Simulation summary

crystal & symmetry & experiment & method & result \\
\hline
monoclinic Mn$_{2}$F$_{5}$ & C2/c & - & HSE06 & magnitude of the largest Mn magnetic moment within atomic spheres 3.80 μB \\
YbCrO3 & Pnma & ordered moment = 2.8 μB (orthorhombic perovskite, for Cr, neutron diffraction) & HSE06 & magnitude of the largest Cr magnetic moment within atomic spheres 2.40 μB; magnitude of the largest Yb magnetic moment within atomic spheres 0.98 μB \\
rhombohedral ZnMnIn$_{2}$O$_{6}$ & R3 & - & HSE06 & magnitude of the largest Mn magnetic moment within atomic spheres 2.69 μB \\
Cu2SbBr6 & C2/m & - & HSE06 & magnitude of the largest Cu magnetic moment within atomic spheres 0.30 μB; magnitude of the largest Br magnetic moment within atomic spheres 0.10 μB \\
monoclinic Ba$_{5}$AuI$_{5}$ & C2/m & - & HSE06 & magnitude of the largest Au magnetic moment within atomic spheres 0.10 μB \\
tetragonal K$_{2}$CuCdF$_{6}$ & P4/mmm & - & HSE06 & magnitude of the largest Cu magnetic moment within atomic spheres 0.84 μB \\
rhombohedral CaMn$_{3}$Br$_{8}$ & R-3m & - & HSE06 & magnitude of the largest Mn magnetic moment within atomic spheres 4.58 μB \\
CsVOF3 & Pbam & - & HSE06 & magnitude of the largest V magnetic moment within atomic spheres 0.73 μB; magnitude of the largest O magnetic moment within atomic spheres 0.11 μB \\